Computed values

RPBE on rescaled r²SCAN geometries predicts that decohesion at a (111) layer of silver atoms substituting for copper in Cu (space group Fm3̄m) (Ag coverage of the plane 18.09 atoms nm⁻² or 1 per primitive 1×1 cell, no net cell charge, cleavage through a 2.06 Å interlayer gap) (remark: the same calculation in r2SCAN missed its lab check) has a change in the relaxed work of separation per Ag atom (its segregation energy from the crystal to the new surface, negative if it embrittles) of -0.30 eV and a relative change in the relaxed work of separation (from the pure crystal's) of -37.0 %.